At the PBE+D3(BJ) level, an ultrathin sheet of InGaSeTe (bilayer, 180° twist, Se above a hollow site) (remark: doubtful) shows an electron affinity of 3.77 eV.

At the r2SCAN meta-GGA level, an ultrathin sheet of BiSbTe3 (remark: doubtful) shows an electron affinity of 4.20 eV.

According to DFT-LDA, an ultrathin sheet of SnS2 (bilayer, parallel stacking, S above subsurface S) has an electron affinity of 5.53 eV.

At the PBE+D3(BJ) level, a sheet of WSSe (remark: doubtful) shows an electron affinity of 3.97 eV.

At the HSE06@PBE level, a sheet of InGaS2 (two layers, parallel, S over S) (remark: doubtful) shows an electron affinity of 3.91 eV.

According to HSE06 hybrid DFT, an ultrathin sheet of WSeTe (bilayer, 180° twist, Se above a hollow site) (remark: doubtful) has an electron affinity of 3.05 eV.

At the PBE+rVV10L level, a sheet of InGaSSe (two layers, parallel, Se over In) (remark: doubtful) shows an electron affinity of 4.97 eV.

According to r2SCAN meta-GGA, an ultrathin sheet of WS2 has an electron affinity of 3.83 eV.

According to PBE+D3(BJ), an ultrathin sheet of In2TeSe (bilayer, 0° twist, Se atop Te) (remark: doubtful) has an electron affinity of 4.16 eV.

According to DFT (PBE), an ultrathin sheet of WTe2 (bilayer, 0° twist, Te atop W) (remark: doubtful) has an electron affinity of 3.62 eV.

According to r2SCAN meta-GGA, an ultrathin sheet of SnSe2 (bilayer, 0° twist, Se atop Sn) has an electron affinity of 5.51 eV.

At the HSE06+D3(BJ) level, an ultrathin sheet of Bi2S3 (bilayer, parallel stacking, S above subsurface S) shows an electron affinity of 5.16 eV.